First-principles data

| crystal | space group | method | result |
|---|---|---|---|
| LaPtCuAl5 | Imm2 | r2SCAN | elastic constant (C11) 180 GPa; elastic constant (C12) 72.2 GPa; elastic constant (C13) 52.7 GPa; elastic constant (C22) 190 GPa; elastic constant (C23) 68.4 GPa; elastic constant (C33) 182 GPa |
| rhombohedral AsMg3Rh3 | R-3m, No. 166 | r2SCAN | elastic constant (C11) 218 GPa; elastic constant (C12) 95.6 GPa; elastic constant (C13) 76.4 GPa; elastic constant (C33) 183 GPa; elastic constant (C44) 51.9 GPa; elastic constant (C14) 5.4 GPa |
| tetragonal Cu2HgI4 | P-42m, No. 111 | r2SCAN+rVV10 | elastic constant (C11) 35.3 GPa; elastic constant (C12) 24.4 GPa; elastic constant (C13) 21.6 GPa; elastic constant (C33) 32.1 GPa; elastic constant (C44) 12.0 GPa; elastic constant (C66) 15.7 GPa |
| monoclinic Ca3Fe2O14Si4 | C2/c, No. 15 | r2SCAN+U | elastic constant (C46) 24.2 GPa |